crystal & space group & case & method & remark & result \\
\hline
GaAs & F-43m & interstitial O at the Ga core of the 30° Shockley partial, Burgers vector 1/6⟨112⟩, line along ⟨110⟩, glide plane (111), core structure: glide set, with its core atoms paired along the line, one defect per 16.0 Å of line & r2SCAN & this method missed its lab check in Si & binding energy to the dislocation (positive if they attract, charge 0) 1.44 eV \\
(110)-oriented germanium in which every top surface atom carries one H atom & - & etch step (*Ge)(*GeH)2GeCl + HCl(g) → (*GeH)2GeCl2 + *GeH (HCl breaking the Ge-Ge back bond), 1.36 nm² cell & RPBE//r²SCAN+rVV10 & not checked against measurements & adsorption energy before reaction (negative if bound) 0.02 eV; reaction energy (from the separated reactants to the product) 0.17 eV \\
Si–N bond rupture upon HF attack on the silicon nitride model compound Si(NH$_{2}$)$_{2}$(OH)-NHSiH$_{3}$ in aqueous media & - & 6 further explicit waters, etchant at 1 mol/L, associative path & LC-ωPBE-D3(BJ)/SMD//B3LYP-D4 & this method missed its lab check; in ωB97M-V/SMD it lies below a neighboring minimum, so is no barrier from that side & Gibbs energy of the sixth transition state relative to the separated reactants (H transfer, 25 °C) -40.2 kJ/mol \\
the transition state of the gas-phase ligand exchange Co(acac)2 + SiH2Cl2 → Co(acac)Cl + SiH2ClOC(CH3)(CHC(CH3)(O)) & - & quartet path; acac: acetylacetonate & ωB97X-D3(BJ) & - & Si-O distance (forming bond) 1.80 Å; Si-O Mayer bond order (forming bond) 0.68 \\
am-HfO$_{2}$ with a surface OH concentration of 6.7 per nm² & - & Si atom (bonded to 3 H and Cl, and to O of the surface) of intact adsorbed SiH3Cl, coverage 0.84 per nm² & r²SCAN on r²SCAN+rVV10 geometries & one small patch, and a learned potential made the glass; at best metastable, as a reacted form is lower & Bader charge of Si (ground state) 2.77 e; Bader charge of Si (with the core hole, counting its charge) 1.99 e; adsorbate's gain of Bader electrons with the core hole (which overstates the charge transfer) 0.35 \\
the reaction HCOOH* → CHOH* + O* on Mo(321) precovered with 2.4 (Cp) per nm² & - & 1.67 nm² cell & optB88-vdW//rev-vdW-DF2 & the same calculation in rev-vdW-DF2 missed its lab check on clean surfaces' barriers; the layer has a lower arrangement that the search missed; any barrier to entering the layer is left out & energy of the transition state relative to the gas-phase reactant -1.53 eV \\
*CH$_{3}$CH$_{2}$I → *CH$_{3}$CHI + *H on Ru(0001) predosed with chlorine to 5.9 atoms nm⁻² & - & 1.02 nm² cell & harmonic transition-state theory on RPBE//rev-vdW-DF2 & the barrier may be too high, as the path starts above the reactants' lowest state & log10 of the forward rate constant in s⁻¹ (200 °C) -1.9; log10 of the forward rate constant in s⁻¹ (300 °C) 0.6; log10 of the forward rate constant in s⁻¹ (400 °C) 2.3; log10 of the backward rate constant in s⁻¹ (300 °C, per site at unit coverages) 8.4 \\
wurtzite aluminium nitride & P6$_{3}$mc, hexagonal & nearest-neighbor S$_{\mathrm{N}}$–Ge$_{\mathrm{Al}}$ pair, charge +1, spin 1/2, about Cs symmetry, nucleus: Ge with 3 N at 1.90 to 1.91 Å and 1 S at 2.34 Å, part of the defect and with the most spin & HSE06 & this charge is never the stable one; the isotropic part lacks core polarization & isotropic ⁷³Ge hyperfine coupling a -310 MHz; axial ⁷³Ge hyperfine coupling b (A∥ = a + 2b) -17.5 MHz \\
ordered Ga$_{0.875}$Al$_{0.125}$As & F$\bar{4}$3m, cubic & O$_{\mathrm{i}}$ center, an ordered alloy & DD-RSH-CAM & a lower state may be missing; spin-orbit coupling matters here, and is left out; this method missed its lab check & transition level above valence band (0/-2) 1.38 eV; transition level below conduction band (0/-2) 0.32 eV \\
polar orthorhombic (Pca21) HfO$_{2}$ with Be on 3.12% of the cation sites and compensating vacancies on 1.56% of the O sites & - & (111) film at -2% biaxial strain, one quasi-random Hf31BeO63 cell, uniform polarization reversal with the polar and spacer layers swapping roles & r²SCAN+rVV10 & - & volume per cation site (at the transition state) 32.86 Å³; calculated band gap (at the transition state) 4.7 eV \\
In-Ga-Zn oxide (amorphous, 1:1:2 metal atomic ratio) & - & Ga atom (bonded to 4 O; 3.38 Å from the defect) at an O vacancy holding one H (charge -1; as H on metal; the missing O was bonded to 2 Ga and 1 Zn; nearest metals Ga at 1.5 Å, Ga at 1.7 Å, Zn at 2.1 Å, Zn at 3.2 Å and Zn at 3.4 Å) & HSE06 on r²SCAN geometries & such values missed their lab check; a learned potential made the glass; metals trap two of the electrons, and in HSE06 such forms are almost never as stable as charge +1 & quadrupole coupling C_Q of ⁷¹Ga 7.5 MHz \\
amorphous In-Ga-O with In:Ga = 1:5 & - & O atom (bonded to 3 Ga; 2.49 Å from the defect) at interstitial H (charge -1; as a hydroxyl; nearest metals Ga at 2.6 Å, Ga at 2.6 Å, Ga at 2.8 Å, Ga at 2.8 Å and In at 3.0 Å) & HSE06 on r²SCAN geometries & such values missed their lab check; a learned potential made the glass; the structure isn't a minimum in HSE06; metals trap two of the electrons, and in HSE06 such forms are almost never as stable as charge +1; includes a lasting rearrangement of the glass & quadrupole coupling C_Q of ¹⁷O 4.60 MHz \\
solid Gd(C5H4SiMe3)3 (C5H4SiMe3 has SMILES C[Si](C)(C)c1cc[cH-]c1) & - & molecular crystal, space group Pbca, 8 formula units per primitive cell & r²SCAN-D4//rev-vdW-DF2 & the same calculation in rev-vdW-DF2 missed its lab check on differences between like compounds & static sublimation energy (no vibrations) 133.1 kJ/mol; sublimation enthalpy at 298 K (estimated as the static energy minus 2RT) 128.2 kJ/mol; D4 dispersion part of the static sublimation energy 97.1 kJ/mol \\
In-Ga-Zn oxide (amorphous, 1:4:1 metal atomic ratio) & - & O atom (bonded to 1 In and 2 Ga; 2.44 Å from the defect) at interstitial H (charge -1; as a hydroxyl; nearest metals Ga at 2.3 Å, Ga at 2.5 Å, Ga at 2.5 Å, Ga at 2.6 Å and Ga at 2.7 Å) & r2SCAN & not checked against measurements; a learned potential made the glass; it may ionize in a larger cell; metals trap two of the electrons, and in HSE06 such forms are almost never as stable as charge +1; without the cell's charged background, about 0.2 eV higher per unit of positive charge; with the core hole its sign may differ & initial-state O 1s binding-energy shift (relative to its element's mean in the defect-free film) -0.12 eV; initial-state O 1s binding-energy shift (relative to the same atom without the defect) -0.15 eV \\
F transfer from adsorbed SiCl$_{2}$F to the Mo/Si-terminated tetragonal MoSi$_{2}$(110) surface to give SiCl$_{2}$* and F* & - & - & r²SCAN+rVV10//rev-vdW-DF2 & not checked against measurements & reaction energy (each species adsorbed separately) 0.43 eV \\
TaI$_{5}$(a) → TaI$_{4}$(a) + I(a) on Al-terminated Al$_{3}$Ta(110) predosed to a coverage of 17.2 H atoms/nm² & - & 1.4 nm² cell & rev-vdW-DF2 & the surface itself rearranges; the search may have missed a lower arrangement of the layer; may include a further rebuilding of the surface & Ta-I distance in the transition state (breaking bond) 3.23 Å; magnitude of the transition state's imaginary frequency (rigid slab) 6 cm-1; net Bader charge on the adsorbate in the transition state -0.36 e; zero-point correction to the forward barrier 0.00 eV \\
amorphous In-Zn-O with In:Zn = 1:5 & - & O atom (of a hydroxyl; neighbours Zn at 1.95 Å (which has 4 O), Zn at 2.07 Å (4 O), Zn at 2.17 Å (4 O); H at 1.011 Å; 1.01 Å from the defect) at interstitial H (charge +1; as a hydroxyl; nearest metals Zn at 2.3 Å, Zn at 2.4 Å, Zn at 2.8 Å, Zn at 2.8 Å and Zn at 2.8 Å) & r²SCAN ΔSCF & a learned potential made the glass; without the cell's charged background, about 0.2 eV higher per unit of positive charge & core-level O 1s binding-energy shift (relative to its element's mean in the defect-free film) 1.35 eV \\
the gas-phase protolysis PtH(MeCp)(CH3)2 + H2 → PtH2(MeCp)(CH3) + CH4 & - & - & ωB97M-V//ωB97X-D3(BJ) & - & Eckart tunneling factor at the highest transition state (100 °C) 1.9; Eckart tunneling factor at the highest transition state (200 °C) 1.4; Eckart tunneling factor at the highest transition state (300 °C) 1.3; Eckart tunneling factor at the highest transition state (400 °C) 1.2 \\
rhodium aluminide & Pm$\bar{3}$m, cubic & in shear on (110) along [001], other stresses relaxed & r2SCAN & - & distance between the Rh-Al neighbours that the load stretches most (at 17.5% shear strain) 2.861 Å \\
monoclinic ZrO2 & P21/c & C on O's site next to Ge on Zr's site, charge -2, at a 4-fold site of O, C1 symmetry & r2SCAN & - & bond length C-Ge (at the defect) 1.887 Å; net spin moment 0 μB \\
bare β-Si3N4(0001) & - & C atom (bonded to 3 H and Pt; C-Pt 1.99 Å) of intact adsorbed Pt(MeCp)Me3, coverage 0.67 per nm² & HSE06 ΔSCF on r²SCAN+rVV10 geometries & not checked against measurements; the surface is metastable, as it has a lower form; partly dissociated, with a bond stretched by over 18%; at best metastable, as a reacted form is lower & core-level C 1s binding-energy shift (relative to C bonded to 3 H and Pt in gaseous Pt(MeCp)Me3) 1.71 eV \\
bare InP(110) following nitrogen adsorption, 2.7 × 10¹⁴ cm⁻² N added & - & removal of one surface atom as In(g), 1.47 nm² cell & HSE06//r²SCAN+rVV10 & not checked against measurements; a rebuilt layer, which a real surface needn't reach; an upper bound & removal energy (at the easiest site found, with any ligands taken from the surface) 3.68 eV \\
gas-phase ligand exchange Ir(EtCp)(CO)2 + Al(CH3)3 → Ir(CH3)(CO)2 + Al(EtCp)(CH3)2 & - & - & ωB97X-D3(BJ) & - & reaction entropy at 298 K and 1 bar 16.3 J/(mol K); zero-point contribution to the reaction enthalpy -0.8 kJ/mol \\
interstitial H in amorphous In-Sn-Zn-O with an In:Sn:Zn atomic ratio of 1:1:1 & - & mean over sites & r2SCAN & a learned potential made the glass; not checked against measurements; the RPA puts such levels lower in energy & transition level below conduction band (+1/-1, counting only the hydride at -1) -1.37 eV \\
ordered Sc$_{0.125}$Al$_{0.875}$N & Cm, monoclinic & Sr$_{\mathrm{Sc}}$ center, an ordered alloy & r2SCAN & this charge state isn't settled & Bader charge of the Sr atom (defect charge +2) 1.46 e; Bader charge of the Sr atom (defect charge +1) 1.43 e \\
Σ51 (551)[1-10] symmetric tilt grain boundary in fcc Cu & - & pulled along its normal at 0 K with the lateral lattice held, 48-site bicrystal 2.5 Å across at its narrowest with boundaries 12 Å apart & r2SCAN & not checked against measurements; the boundary rearranged before its highest stress & change in the ideal tensile strength from the perfect crystal's (that being pulled the same way in its smallest cell) -12.0 % \\
fluorinated ($\bar{1}$11) facet of m-ZrO$_{2}$ carrying 18.0 F per square nanometre & - & reaction Zr(acac)2* + F* + Hacac(g) → Zr(acac)3* + HF(g) at a top Zr atom (originally bonded to 6 F; already out on the surface, 6.4 Å from its lattice site), in a rebuilt form of the surface, 1.33 nm² cell & ωB97M-V//r²SCAN+rVV10 & not checked against measurements; crowded by its periodic images; the surface has many rebuilt forms, and lower ones may exist; the surface is metastable, as it has a lower form & reaction energy of the ligand's uptake -0.17 eV \\
isolated Cl atom adsorbed on bare α-SiO$_{2}$(0001) terminated by Si–O–Si siloxane bridges & - & - & HSE06+D3(BJ)//r²SCAN+rVV10 & not checked against measurements & adsorption energy from the free atom (negative if bound) -0.186 eV \\
cassiterite (tin(IV) oxide) & - & nearest-neighbor Al$_{\mathrm{Sn}}$–Al$_{\mathrm{Sn}}$ pair, charge -1, spin 1/2, about Cs symmetry, nucleus: O with 2 Al at 2.11 to 2.16 Å and 1 Sn at 2.21 Å, with the most spin & HSE06 & - & net p spin on the atom (in its PAW sphere) 0.720 electrons \\
gaseous CrI2 & - & name: chromium diiodide & binary-encounter-Bethe (BEB) theory on G0W0 levels//ωB97X-D3(BJ) & not checked against measurements & peak total electron-impact ionization cross section 14.6 Å²; electron energy at the peak of the ionization cross section 58 eV \\
Pt2Al3 & P-3m1 & free-standing 0.8 nm thick (10-10) film, 7 atomic layers, both faces Al-terminated, 300 K, current along [1-210], by projection on atomic spheres & r2SCAN & - & share of the ballistic conductance (layer 1 from the top, Al) 5.7 %; share of the ballistic conductance (layer 2 from the top, Al/Pt) 21.5 %; share of the ballistic conductance (layer 3 from the top, Al/Pt) 21.7 %; share of the ballistic conductance (layer 4 from the top, Al) 2.2 % \\
amorphous In-Ga-Zn oxide (In:Ga:Zn = 2:1:1) & - & O atom (bonded to 3 In and 1 Ga; 3.39 Å from the defect) at an O vacancy (charge 0; the missing O was bonded to 1 In and 2 Ga; nearest metals In at 1.6 Å, Ga at 1.7 Å, Ga at 2.2 Å, Zn at 3.4 Å and Zn at 3.5 Å) & HSE06 on r²SCAN geometries & such values missed their lab check; a learned potential made the glass & quadrupole coupling C_Q of ¹⁷O 3.95 MHz \\